Simulation summary

DFT-PBEsol predicts that YWB4 (P6/mmm) has a ΔEf of -0.53 eV/atom.

PET-OMat-S (machine-learned potential) gives Ta2V2WRu (P4mm) a V/N of 15.5 Å³ per atom.

DFT-r2SCAN gives paramontroseite VO2 (Pnma) ((001) biaxial strain, ε = -2%) a min. optical phonon freq. at Γ (imag. as negative) of 84.47 cm^-1.

DFT-PBEsol gives AuGaSnS4 (I-4) (remark: without LO-TO splitting) a highest Γ-point phonon frequency of 346 cm^-1.

DFT-r2SCAN predicts that LiC2O2 (C2/m) (+2% (010) biaxial strain, out-of-plane dimension fixed) has an E(ε) − E(0) of 3.230 meV per atom and an average in-plane stress (σxx + σyy)/2 (tensile > 0) of 2.261 GPa.

DFT-r2SCAN predicts that Mg2Cd2SSe3 (P3m1) ((11-20) biaxial strain, ε = +2%) (remark: without LO-TO splitting) has a highest Γ-point phonon frequency of 346 cm^-1.

rMGGAC predicts that Mg3HgTe4 (P-43m) (at p = 2 GPa) has a computed Eg^dir of 2.371 eV.

r2SCAN+rVV10 gives GeO (Pmn21) a density of 4.822 g/cm^3, a mean distance to the closest neighbouring atom of 1.923 Å, a unit cell dimension a of 2.966 Å, a cell length b of 4.463 Å, a lattice constant c of 4.611 Å and a mean distance d_avg of the 3 nearest atoms from the Ge site of 1.933 Å.